Formula & Space group & System & Method & Sb Mössbauer shift δ (w.r.t. InSb) [mm/s] & Mössbauer quadrupole coupling of antimony [mm/s] & Antimony electric field gradient (V_zz) [×10²¹ V/m²] & EFG asymmetry (Sb) \\
\hline
Sc6Ge2SbS3 & C2/m & Sb-121 Mossbauer data & r²SCAN & 1.34 & -0.86 & 1.96 & 0.69 \\
Y6Sb2As3Te & C2/m & 121Sb Mössbauer spectrum & r2SCAN+rVV10 & 1.55 & 0.32 & -0.74 & 0.83 \\
Au5Sb & C2/m & Sb-121 Mossbauer data & r²SCAN & -3.94 & -2.13 & 4.86 & 0.22 \\
LiGeSbSe3 & P3m1 & 121Sb Mössbauer spectrum & r²SCAN & -8.02 & -0.77 & 1.75 & 0.00 \\